PbPdS4 (C2/m)
functional: optB86b-vdW
density of states within about 0.2 eV of the Fermi energy: 0.070 states/eV per atom

In2Al5As4Sb3 (R3m), on the lattice of Ga2Al5As4Sb3
functional: optB86b-vdW
theoretical VBM–CBM gap: 0.00 eV

Y2SiSe (R-3m)
functional: r2SCAN-L
density of states within about 0.2 eV of the Fermi energy: 0.179 states/eV per atom
⟨vF⟩: 4.684 10⁵ m/s

ZrTi2C (P63/mmc)
functional: r²SCAN
ρ_calc: 5.287 g/cm^3
nearest-neighbor distance averaged over all atoms: 2.356 angstrom
lattice constant a: 3.066 angstrom
lattice parameter c: 15.35 angstrom
Zr-site bond length averaged over the 12 nearest neighbours: 3.136 angstrom

YLaO3 (P21/m)
functional: DD-RSH-CAM+SOC
theoretical VBM–CBM gap: 5.67 eV

IrHfLiGe (F-43m)
functional: PBEsol
effective mass of electrons: 0.38 m_e

TlLi2AsBr6 (R-3)
functional: PBEsol
elastic tensor component C13: 8.54 GPa
elastic tensor component C33: 22.34 GPa
elastic tensor component C44: 6.95 GPa
Poisson's ratio (Voigt–Reuss–Hill average): 0.266
longitudinal acoustic velocity (polycrystalline average): 2.526 km s⁻¹
vt (polycrystal): 1.425 km s⁻¹

GaScF6 (Fm-3m), lattice fixed to that of ScAlF6
functional: HSE06
theoretical VBM–CBM gap: 9.70 eV

ZnBeSeTe (Pmm2), +1% [001] uniaxial strain
functional: HSE06
theoretical minimum direct band gap: 2.318 eV

AlGa4 (C2/m)
functional: HSE06
theoretical VBM–CBM gap: 0.00 eV

WMoRhCu (Pmmm), on the lattice of WMoRhPt
functional: PBEsol
softest optical mode frequency at q = 0 (negative if unstable): 114.6 cm^-1
electron-phonon coupling parameter: 1.719
electron MFP at 300 K: 2.261 nm

ZnRu2Y2 (Immm), [010], [100] shear strain component = +2.4%
functional: PET-MAD-S 1.6 (machine-learned potential)
elastic strain energy: 1.567 meV atom⁻¹
τ_shear: 1.051 GPa

KCuS (Cmcm)
functional: WC
V/N: 21.3 Å³/atom

Al2NiPtTi2 (P-6m2)
functional: EAM (force field)
softest optical mode frequency at q = 0 (negative if unstable): -37.51 cm^-1

Y6InBiO2 (Fm-3m), +1% uniaxial strain along [110], other dimensions held
functional: PET-OMAD-S (machine-learned potential)
softest optical mode frequency at q = 0 (negative if unstable): 80.54 cm^-1

Cs2CoRhS4 (Imm2)
functional: PBEsol
formation enthalpy: -0.72 eV atom⁻¹

ScCu2Au2Sn (Imm2)
functional: LDA (VWN)
remark: doubtful: it includes the strain energy of another functional's geometry
ΔH_mix relative to ScCu4Sn (F-43m) and ScAu4Sn (F-43m): -46.12 meV atom⁻¹

WS3 (P4/ncc)
functional: TM
theoretical VBM–CBM gap: 1.14 eV

TiLa2CaO6 (R3)
functional: HSE06
theoretical minimum direct band gap: 5.272 eV

MgO (P42/mnm)
functional: HSE06
theoretical minimum direct band gap: 5.129 eV
measured: MgO (Fm-3m): band gap = 7.8 eV (direct)

CaRbCsH4 (I4mm)
functional: PBEsol
ρ_calc: 2.899 g/cm^3
nearest-neighbor distance averaged over all atoms: 2.468 angstrom
lattice constant a: 4.488 angstrom
lattice parameter c: 14.93 angstrom
Rb-site bond length averaged over the 9 nearest neighbours: 3.116 angstrom

Al2GeTe (I-42d), [100], [001] shear strain component = +0.75%
functional: r²SCAN
static dielectric constant: 12.4

Ag2GaTlO4 (P-3m1)
functional: PBEsol
formation enthalpy: -0.84 eV atom⁻¹

Zr4TeSe3 (I4mm)
functional: RPA@r2SCAN
ΔH_mix relative to ZrSe (P4/nmm) and ZrTe (P4/nmm): 33.41 meV atom⁻¹

HfTiMoNi (P4mm)
functional: HSE06
remark: doubtful
⟨vF⟩: 4.413 10⁵ m/s

RuNb2Ti2 (R-3m)
functional: rev-vdW-DF2
density of states within about 0.4 eV of the Fermi energy: 1.110 states/eV per atom

CdBe2SSe2 (Cmc21)
functional: HSE06
remark: without LO-TO splitting
highest optical phonon frequency at Γ: 534 cm^-1

MgBeGe2As4 (I-4)
functional: HSE12s
theoretical VBM–CBM gap: 1.31 eV

Co2NbMg (P4/mmm)
functional: r²SCAN
remark: doubtful
⟨vF⟩: 3.524 10⁵ m/s

Cd4Mg2SeS3Te2 (P1)
functional: PBEsol
remark: doubtful
directional harmonic mean hole mass ⟨1/mh*⟩⁻¹: 0.308 m_e

ZnLiFrTeSe (C2221)
functional: DSH
theoretical VBM–CBM gap: 3.17 eV

CrCuO2 (Cmcm), +3% [100] uniaxial strain
functional: PET-OMat-S (machine-learned potential)
highest Γ-point phonon frequency of the simulation cell: 721.4 cm^-1